An N atom (bonded to 2 H and C, and to Al of the surface; donating 2 H bonds to O) of intact adsorbed aniline on hydroxylated α-Al2O3(1-102) surface with 4.1 terminal and 4.1 bridging OH groups per nm² (coverage 0.82 per nm²) was studied in HSE06 ΔSCF on r²SCAN+rVV10 geometries (remark: not checked against measurements), where its N 1s binding energy shift relative to N bonded to 2 H and C in gas-phase aniline equals -0.67 eV. Within HSE06 ΔSCF, an N atom (bonded to 1 H at 1.01 Å and 2 Si at 1.67 to 1.72 Å; 5.7 Å from the defect's centre; 1.5 Å into the amorphous Si3N4 from the interface) at an N vacancy (charge 0; spin moment 1 μB; 1.2 Å into the amorphous Si3N4 from the interface) in a stack of Si3N4/Si(111) (remark: atoms' shifts narrowly missed their lab check; one small model of the interface; the mean of any spin-split line) is found to have an EB(N 1s, with defect) − EB(N 1s, same atom without defect) of -0.06 eV. An N atom (bonded to 4 Ga at 1.96 to 2.00 Å; 2.9 Å from the defect's centre; 1.6 Å into the GaN from the interface at the Ga face (0001) of GaN) at an N vacancy (charge -1; 3.9 Å into the GaN from the interface at the Ga face (0001) of GaN) in a stack of SiO2 on the polar faces of GaN was studied in HSE06 ΔSCF (remark: atoms' shifts narrowly missed their lab check; one small model of the interface), where its ΔBE(N 1s) vs. the interior average of defect-free GaN equals -0.60 eV. A beryllium–yttrium defect pair (BeAl–YAl) in wurtzite AlN (space group P63mc) (charge -1, atom: N with 1 Be at 1.74 Å, 2 Al at 1.83 Å and 1 Y at 2.13 Å, 1.7 Å from the defect) was studied in HSE06 ΔSCF on r²SCAN geometries (remark: such values missed their lab check), where its N 1s XPS chemical shift relative to the defect-free host equals -1.56 eV.